First-principles data

Compound	Symmetry	Case	Theory	Result
trigonal Li2CuN	P3m1	+4.5% uniaxial strain along [11-20]	DFT (PBEsol)	length of lattice vector a 3.633 Å; lattice parameter c 7.485 Å; ρ 3.458 g/cm³; mean nearest-neighbor separation 1.960 Å; d_min(Li–first shell) 1.886 Å; distance from lithium to the furthest atom in its first coordination sphere 2.521 Å
tetragonal NaCuS	P4/nmm	+1% biaxial strain in the (001) plane	DFT (PBEsol)	length of lattice vector a 3.901 Å; lattice parameter c 6.534 Å; ρ 3.961 g/cm³; mean nearest-neighbor separation 2.563 Å; d_min(S–first shell) 2.411 Å; distance from sulfur to the furthest atom in its first coordination sphere 2.411 Å